DFT results

Q: What does DFT (r2SCAN) give for LiIrO3 in Pmma?
A: The volumetric mass density is 7.97 g cm⁻³, the cohesion energy is 4.69 eV per atom and the N(EF) is 0.29 per eV per atom.

Task: estimate the hybrid DFT (HSE06) result for orthorhombic GaSnO(BO3) in Pnma.
Answer: calculated bandgap 4.0 eV

Task: estimate the r2SCAN+rVV10 result for LuWSe2Br3 in C2.
Answer: volume 28 Å³ per atom

Q: What does r2SCAN+rVV10 give for triclinic CsI(IO3) in P-1?
A: The volume is 26 Å³ per atom.

Q: What does DFT (r2SCAN) give for orthorhombic InPoBr in Pmmn?
A: The formation enthalpy is -0.5 eV per atom.

Q: What does hybrid DFT (HSE06) give for triclinic MgP2H2F10 in P-1?
A: The calculated minimum direct energy gap is 9.60 eV.

As measured, SbF3 (Ama2) has a formation enthalpy of -217.2 kcal/mol (298 K).
Task: estimate the r2SCAN+rVV10 result for SbF3 in P21/m.
Answer: formation enthalpy -2.5 eV per atom

Q: What does r2SCAN+rVV10 give for monoclinic FeGa4As4Se in Cm?
A: The formation energy with respect to competing phases is 55 meV atom⁻¹ and the cohesion energy is 3.57 eV per atom.

Q: What does r2SCAN, quasi-harmonic to first order give for orthorhombic ErCo3Si2 in Imma?
A: The mean linear thermal expansion coefficient at 300 K from r2SCAN is 7.9 10⁻⁶/K, the mean linear CTE (300–1000 K, r2SCAN) is 8.8 10⁻⁶/K, the thermodynamic Gruneisen parameter γth at T = 300 K from the r2SCAN meta-GGA is 1.56 and the r2SCAN thermal pressure coefficient at 300 K is 4.33 MPa/K.

Task: estimate the DFT (r2SCAN) result for orthorhombic OsTeS in Pmn2_1.
Answer: volumetric mass density 10.01 g cm⁻³, formation energy with respect to competing phases 123 meV atom⁻¹ and cohesion energy 4.65 eV per atom

Q: What does DFT (r2SCAN) give for hexagonal Na6Pd2As in P-62m?
A: The ⟨ε2^inter⟩ (λ = 800–2500 nm) is 8.0, the average 700–1350 nm optical absorption per particle volume for a small spherical nanoparticle in water is 4.3 μm² per μm³ and the average 400–700 nm optical absorption per particle volume for a small spherical nanoparticle in water is 32.0 μm² per μm³.

Task: estimate the DFT (r2SCAN) result for monoclinic BaLaF5 in Cm.
Answer: formation energy with respect to competing phases 19 meV atom⁻¹